DFT results

| crystal | case | theory | result |
|---|---|---|---|
| gaseous CuCp(PH3) | name: (cyclopentadienyl)(phosphine)copper | ωB97M-V without VV10//ωB97X-D3(BJ) | dipole moment 4.02 D |
| gaseous SiCl3(StBu) | name: (tert-butanethiolato)trichlorosilane | ωB97M-V without VV10//ωB97X-D3(BJ) | dipole moment 2.87 D |
| gaseous Rh(acac)(NH2)2 | acac: acetylacetonate | ωB97X-D3(BJ) | dipole moment 1.07 D |
| gaseous Ge(NMe2)3(OiPr) | - | PBE0-D3(BJ) | dipole moment 0.95 D; HOMO energy -5.83 eV; calculated HOMO-LUMO gap 5.59 eV; zero-point energy 907.6 kJ/mol; standard entropy at 298 K 613 J/(mol K); harmonic wavenumber of the strongest infrared band 2967 cm-1 |
| gaseous Zr(NEtMe)4 | name: tetrakis(ethylmethylamido)zirconium (TEMAZ) | ωB97M-V without VV10//ωB97X-D3(BJ) | dipole moment 0.13 D |
| gaseous Al2(C6H9F3NO)2(Me)4 (C6H9F3NO has SMILES CC(C)(C)N=C([O-])C(F)(F)F) | from the crystal with space group P21/c, 2 formula units per primitive cell, an ordered model of a disordered crystal | rev-vdW-DF2 | dipole moment 1.12 D; mean Al-N bond length 2.192 Å; mean Al-O bond length 2.011 Å; mean Al-C bond length 1.967 Å |
| gaseous Si(iPr)Cl2 | name: dichloro(isopropyl)silicon | ωB97M-V without VV10//ωB97X-D3(BJ) | dipole moment 2.24 D |
| pair of neutral F and Zn atoms in vacuum | lowest electronic state found, positive if the Zn end is positive | scalar-relativistic r2SCAN | dipole moment (0.15 Å apart) -3.78 D; dipole moment (0.2 Å apart) -3.07 D; dipole moment (0.25 Å apart) -2.37 D; dipole moment (0.3 Å apart) 1.39 D; dipole moment (0.35 Å apart) 1.15 D; dipole moment (0.4 Å apart) 1.64 D |
| gaseous BBr | - | PBE0-D3(BJ) | dipole moment 1.50 D; HOMO energy -7.40 eV; calculated HOMO-LUMO gap 5.30 eV; zero-point energy 4.1 kJ/mol; standard entropy at 298 K 225 J/(mol K); harmonic wavenumber of the strongest infrared band 689 cm-1 |
| gaseous Ta(CH3)3Cl | - | ωB97X-D3(BJ) | dipole moment 1.71 D |
| gaseous Mn(iPr-amd) | name: (N,N'-diisopropylacetamidinato)manganese | ωB97M-V without VV10//ωB97X-D3(BJ) | dipole moment 3.04 D |
| gaseous SbMe2Et | - | PBE0-D3(BJ) | dipole moment 0.76 D; HOMO energy -6.34 eV; calculated HOMO-LUMO gap 6.16 eV; zero-point energy 360.6 kJ/mol; standard entropy at 298 K 398 J/(mol K); harmonic wavenumber of the strongest infrared band 3055 cm-1 |